First-principles data

a-HfO2 on a-InGaZnO4, In atom (bonded to 5 O at 2.03 to 2.26 Å; 3.2 Å from the defect's centre; 0.2 Å into the amorphous InGaZnO4 from the interface) at an O vacancy (charge +2; 1.9 Å into the amorphous HfO2 from the interface) in a stack by HSE06 ΔSCF (remark: atoms' shifts narrowly missed their lab check; one small model of the interface; includes a wider rearrangement of the stack; atoms move off their sites; the defect has rebonded away from its first site) => In 3d chemical shift from the average binding energy in the bulk-like region of the amorphous InGaZnO4 in the absence of the defect 0.31 eV
the gas-phase dissociative electron attachment e⁻ + Y(OEt)3 → Y(OEt)2⁻ + OEt by ωB97M-V//ωB97X-D3(BJ) (remark: not checked against measurements; a structure keeps a stray imaginary mode) => reaction threshold energy from thermochemistry at 0 K 3.92 eV
aminated (001)-oriented monoclinic HfO2 with surface densities of 3.8 nm⁻² for bridging NH2 and 3.8 nm⁻² for bridging OH, O atom (in C7H5CoO2; bonded to C, and to Hf of the surface) of reacted CoCp(CO)2 (turned into C7H7CoNO2 (with NH2 from the slab, on Hf)), coverage 0.95 per nm² by r2SCAN ΔSCF on r2SCAN+rVV10 geometries (remark: not checked against measurements; the surface is metastable, as it has a lower form; other products may be lower) => core-level O 1s binding-energy shift (relative to O bonded to C in gaseous CoCp(CO)2) -1.95 eV, initial-state part of the O 1s shift (relative to O bonded to C in gaseous CoCp(CO)2) -0.65 eV, final-state (screening) part of the O 1s shift (relative to O bonded to C in gaseous CoCp(CO)2) -1.30 eV
InGaZnO4 (amorphous, low density, 5.53 g/cm³), O atom (neighbours Ga at 2.00 Å (which has 5 O), In at 2.11 Å (4 O), Zn at 2.14 Å (4 O), In at 2.26 Å (5 O); 2.76 Å from the defect) at an O vacancy (charge +2; the missing O was bonded to 2 In, 1 Ga and 1 Zn; nearest metals Ga at 2.0 Å, Zn at 2.0 Å, In at 2.2 Å, In at 2.7 Å and In at 2.8 Å) by LAK with a full core hole on r2SCAN geometries (remark: such values missed their lab check; a learned potential made the glass) => O K-edge absorption onset shift relative to the same atom without the defect 0.26 eV, E_centroid(with defect) − E_centroid(without defect) for the same atom's O K-edge absorption -0.20 eV
amorphous phase of In-Ga-Zn-O with 10:1:1 cation stoichiometry, In atom (with a share of the trapped electrons; neighbours O at 2.17, 2.20, 2.25 and 2.27 Å; nearest metal In at 2.98 Å; 1.91 Å from the defect) at an O vacancy holding one H (charge -1; as H on metal; the missing O was bonded to 4 In; nearest metals In at 1.7 Å, In at 1.9 Å, In at 2.6 Å, In at 2.6 Å and In at 4.0 Å) by LAK on r2SCAN geometries (remark: such values missed their lab check, which had only other elements; a learned potential made the glass; it may ionize in a larger cell; metals trap two of the electrons, and in HSE06 such forms are almost never as stable as charge +1) => ¹¹⁵In nuclear quadrupole coupling constant (C_Q) 126 MHz, ηQ 0.53
β-Ga2O3, silicon-for-gallium substitution next to a zinc-for-gallium substitution, in its lowest form at each charge by HSE (remark: not checked against measurements) => hydrostatic strain-induced shift in formation energy for charge state q = 0 at ΔV/V = -1.5% -39 meV, hydrostatic strain-induced shift in formation energy for charge state q = 0 at ΔV/V = +1.5% 35 meV, formation energy at -2% (001) biaxial strain relative to the unstrained crystal, q = 0 -50 meV, formation energy at +2% (001) biaxial strain relative to the unstrained crystal, q = 0 37 meV, ΔE^f (q = 0, σ ∥ [100], ε = -1%) -2 meV, ΔE^f (q = 0, σ ∥ [100], ε = +1%) 1 meV
Ru2Al3 (space group I4/mmm, No. 139), Os2Al3-type structure, in tension along [110], other stresses relaxed by RPBE (remark: not checked against measurements; in r2SCAN an instability sets in before the peak) => engineering strain at the peak of the tensile stress–strain curve 25 %
an O vacancy with 2 Al in place of 2 Hf beside it near the interface of monoclinic HfO2(001) on amorphous SiO2, 0.2 Å into the monoclinic HfO2 from interface 1 by TASK (remark: one site in one model; one charge is only metastable; involves a charge at which the stack's own anions bond to each other; its depth differs with its charge; the same calculation in HSE06 missed its lab check) => (+2/+1) charge transition level above the VBM of monoclinic HfO2 -0.43 eV
the reaction SiBr3CH3* → SiBr2CH3* + Br* on Si-terminated Mo5Si3(110) by rev-vdW-DF2 (remark: this method missed its lab check; DFT didn't follow the whole path) => transition-state energy relative to the gas-phase reactant -0.12 eV
R-type (parallel) bilayer GaSe with the stacking sequence AbbA BccB, at -2% biaxial strain, sites lettered from the bottom, anions in capitals by rev-vdW-DF2 (remark: not checked against measurements; sensitive to the choice of valence shells) => d_int (distance between the layers' facing atomic planes) 3.249 Å
p(2×2)-O on Ru(0001) at a quarter monolayer in hcp hollows, band of the skeletal bend at N bonded to two C and two Ru (mixed with the antisymmetric Ru-N stretch of N bonded to two C and two Ru; the 2nd highest in wavenumber of 3 such; one mode per cell) at the reacting site after the step Ti(NMe2)4 → Ti(NMe2)3* + NMe2*, 1.0 nm² cell by r2SCAN+rVV10 (remark: not checked against measurements; the product may have lower forms) => infrared intensity per cell for polarization perpendicular to the surface 0.1 km/mol
2H-AlN, beryllium-for-aluminum substitution next to a titanium-for-aluminum substitution, charge +1, spin 1/2, about Cs symmetry, nucleus: Al with 4 N at 1.89 to 1.90 Å, 2.84 Å from the atom with the most spin by DD-PBE0 on HSE06 geometries => ²⁷Al CQ 1.43 MHz, net unpaired spin inside the atomic Voronoi polyhedron -0.003 electrons